Simulation summary

Formula & Space group & Theory & Formation enthalpy [eV atom⁻¹] \\
\hline
trigonal LaAgTe2 & No. 156 & r2SCAN+rVV10 & -1.15 \\